First-principles data

1. MoNBr2 (space group Ama2): r²SCAN+rVV10 (remark: the magnetic order is undecided) net magnetic moment μ 0.2 μB per atom
2. triclinic Tl₂SiSe₃ (space group P1̄): HSEsol net magnetic moment μ 0.0 μB per atom
3. Na3In2RhS6 (space group C2/m): r²SCANh net magnetic moment μ 0.0 μB per atom
4. orthorhombic RhThAs (space group Pnma): PBE net magnetic moment μ 0.0 μB per atom
5. monoclinic In₂Fe₃Ag₅S₁₀ (space group Pm): r2SCAN net magnetic moment μ 0.0 μB per atom
6. Zr2CS MAX phase (space group P63/mmc): r2SCAN net magnetic moment μ 0.0 μB per atom
7. monoclinic CdP₈Te (space group P2): r²SCAN+rVV10 net magnetic moment μ 0.0 μB per atom
8. monoclinic Nb₅Ti₂C (space group C2/m): r²SCAN+rVV10 net magnetic moment μ 0.0 μB per atom